Computed values

(0 0 1) β-NiH surface, t_film = 5.5 Å; MACE-MPA-0 (machine-learned potential); surface energy σ 2.37 J/m²
NbWS2Te2 in P-6m2, neutral W vacancy, 24-atom cell, from the pure elements; rev-vdW-DF2 (remark: doubtful: it includes the strain energy of another functional's geometry); energy of formation 1.43 eV
SrAgAs in P6₃/mmc, substitutional Pb impurity at the Ag site, 1/8 substitution; r2SCAN (remark: doubtful: the moment doesn't fit the electron count, so bands are partly filled on this k-mesh); calculated energy gap between occupied and unoccupied states 0.000 eV
(112̄0) KMgNiO₆I surface in P312, t_film = 10.4 Å; HSE06; largest local spin magnetic moment μ_spin 0.974 μB